First-principles data

HSE gives O_i point defect near the interface of a-Al2O3 on a-SiO2 (3.4 Å into amorphous Al2O3 from interface 1, bonded to 1 O + 1 Si at charge +1 and to 2 Si at charge -2) (remark: one site in one model; its depth differs with its charge) a net spin moment (charge state -1) of 1 μB, a length of the O atom's shortest bond, to Si (charge state -1) of 1.642 Å, an intrinsic atomic orbital (IAO) charge of the O atom (charge state -1) of -0.51 e and a largest Hirshfeld spin of one atom, on O (charge state -1) of 0.82 μB.
HSE06 ΔSCF on r²SCAN geometries predicts that an O atom (neighbours Ga at 1.89 Å (which has 3 O), Zn at 1.91 Å (4 O), Zn at 2.01 Å (4 O); 3.41 Å from the defect) at an O vacancy holding one H (charge -1; as H on metal; the missing O was bonded to 1 Ga and 3 Zn; nearest metals Ga at 1.7 Å, Zn at 1.9 Å, Zn at 2.1 Å, Zn at 2.3 Å and Ga at 3.5 Å) in amorphous oxide of Ga and Zn in the atomic ratio 1:2 (remark: not checked against measurements; a learned potential made the glass; metals trap two of the electrons, and in HSE06 such forms are almost never as stable as charge +1; without the cell's charged background, about 0.2 eV higher per unit of positive charge) has a core-level O 1s binding-energy shift (relative to its element's mean in the defect-free film) of -0.80 eV.
PBEsol on HSE06 geometries gives the Ti-P pair (Ti_Si–P_Si) in β-silicon nitride (charge -2, spin 1/2, about C1 symmetry, nucleus: N with 1 P at 1.66 Å, 1 Si at 1.69 Å and 1 Ti at 1.94 Å, 1.94 Å from the atom with the most spin) an isotropic ¹⁴N hyperfine coupling a of -1.84 MHz, an axial ¹⁴N hyperfine coupling b (A∥ = a + 2b) of -0.69 MHz, a quadrupole coupling eQVzz/h of ¹⁴N of 2.08 MHz and a net spin on the atom (in its Voronoi cell) of 0.026 electrons.
PBE0-D3(BJ) on r²SCAN+rVV10 geometries predicts that the reaction Si-O + HBr → Si-Br + H-O of one molecule with one Si-O bond in OSG (SiCOH) with one methyl group per three Si atoms (modeled as Si30C10O55H30) (one typical bond, r = 1.61 Å, θ(Si–O–Si) = 138°, nearest neighbors of attacked Si: 4 O, of leaving O: 2 Si) (remark: the same calculation in r2SCAN+rVV10 missed its lab check on reaction energies; the glass is a bond-switching model) has a reaction energy (from the free gas and the empty glass, negative if favourable) of 1.24 eV.